Within WC, the (11-20) surface of trigonal MgSi2SrZn2 [P-3m1, trigonal] (8.4 Å film) is found to have a work function Φ of 3.39 eV.
Within DFT (PBEsol), monoclinic Cl2HgSSb2Se [Cm, monoclinic] is found to have a polycrystalline shear modulus in the Voigt-Reuss-Hill approximation of 8.46 GPa, a Hill Young's modulus EH of 22.10 GPa, a maximum phonon frequency at Γ (simulation cell) of 286.4 1/cm, a Voigt-Reuss-Hill Poisson ratio ν_VRH of 0.306, a polycrystalline longitudinal elastic wave velocity vl of 2.339 km/s and a S-wave velocity of the polycrystalline material of 1.237 km/s.
The La_In⁰ defect (12-fold site) in tetragonal FeIn5La [P4/mmm, tetragonal] (28-atom cell) was studied in PBEsol+DMFT (remark: not the ground state), where its largest lasting magnetic moment of any d shell in the paramagnetic regime equals 1.482 μB and its largest instantaneous d-shell moment m_inst equals 2.151 μB.
Within HLE17, the (110) surface of monoclinic OsP4Ru [P2/m, monoclinic] (7.5 Å film) is found to have a calculated band gap of 0.00 eV.
Within OFR2, K2Li2HfSe4 [C2/m] (remark: doubtful) is found to have a conduction-band effective mass of 0.48 m₀.
ZrSn4S2Se8 [Cm] was studied in r²SCAN+D3(BJ)+SOC, where its calculated direct band gap equals 0.800 eV.
Within r²SCAN+D4, the Se_P defect (site 1 of 4) in monoclinic ordered InP0.5As0.5 [Cm, monoclinic] (1 in 8) is found to have a substitutional energy of 0.22 eV.
The Sn_Ta defect in cubic double perovskite strontium aluminum tantalate (1 in 4) was studied in MS0 (remark: doubtful), where its total spin magnetic moment of the cell equals 0.333 μB and its largest local spin magnetic moment μ_spin equals 0.028 μB.
orthorhombic KNa2P [Pmmn, orthorhombic] was studied in PET-OMat-S (machine-learned potential), where its mean atomic volume equals 28.8 Å³/atom.
A neutral Pt-on-Ta antisite in Ta4FePt [P4/mcc] (24-atom cell) was studied in r2SCAN meta-GGA, where its mean outward relaxation of the nearest neighbours around the defect equals -0.002 angstrom and its maximum host-atom displacement equals 0.115 angstrom.
The (001) surface of BaSiSe3 [C2/m] (5.3 Å film) was studied in DFT (PBEsol), where its VBM depth below vacuum equals 5.19 eV.
Within AM05, Zn substituting for Au in Cs3Au2I [P4/mmm] (25% Zn) (remark: doubtful) is found to have a total spin magnetic moment of the cell of 0.216 μB and a largest local spin magnetic moment μ_spin of 0.011 μB.
tetragonal Ge6MoWZr8 [I-42m, tetragonal] was studied in r2SCAN meta-GGA, where its mean atomic volume equals 18.5 Å³/atom.
Within MACE-MPA-0+D3(BJ) (machine-learned potential), orthorhombic ordered SrS0.25Se0.75 [Cmmm, orthorhombic] is found to have a mean atomic volume of 29.3 Å³/atom.
Within r2SCAN meta-GGA, Ti substituting for Ta in CuTa2O6 [P-1] (1 in 8) (remark: not the ground state; doubtful: the cell may not be fully relaxed) is found to have a largest local spin magnetic moment μ_spin of 0.599 μB.
Within DFT (PBEsol), the Si_Ge⁰ defect in monoclinic Co2GeNi2Si3 [Pm, monoclinic] (32-atom cell) is found to have a mean density of states in a window of roughly ±0.4 eV centred on EF of 0.360 states/eV per atom.